Calculations on ZrI2Br (space group Amm2) with HSE06+D3 yield an a-axis lattice constant of 6.532 Å, a unit-cell edge length b of 12.68 Å, a unit-cell edge length c of 7.516 Å, a density of 4.533 g/cm3, a ⟨d_NN⟩ of 2.792 Å and a mean interatomic distance between bromine and its 2 nearest neighbouring atoms of 2.669 Å.

Calculations on a (101) slab of NiAu (space group #129) (t_film = 10.4 Å) with PBEsol yield a calculated E_gap of 0.0 eV.

Calculations on Y3RhPd2InSn2 (space group #38) with HSE06 (remark: doubtful: it includes the strain energy of another functional's geometry) yield a formation energy of -1.1 eV atom⁻¹.

With AM05, we obtain for the (11-20) surface of CsInBiH (space group P3m1) (9.5 Å film) an E_vac − E_CBM of 2.3 eV.

Calculations on CoCuAl (space group #156) with PBEsol yield a D(E) averaged from about 0.4 eV below to about 0.4 eV above E_F of 0.855 states/eV per atom, a degree of spin polarisation around E_F of -34.61 %, a Hill shear modulus of 59.57 GPa, a Hill Young's modulus E_H of 157.9 GPa, a C11 of 245.6 GPa and a C12 of 115.7 GPa.

With r2SCAN, we obtain for a (10-10) slab of Mg5In (space group #155) (t_film = 9.5 Å) a calculated E_gap of 0.0 eV.

Calculations on Ba2MgS2I2 (space group #139) with HSE06 yield a calculated largest E_g near the Fermi energy of 3.310 eV and a calculated highest occupied to lowest unoccupied eigenvalue gap of 3.310 eV.

Calculations on a (100) slab of Zr4CoPt (space group #97) (t_film = 13.0 Å) with HSE06 (remark: doubtful: it includes the strain energy of another functional's geometry) yield a surface formation energy of 1.9 J m⁻².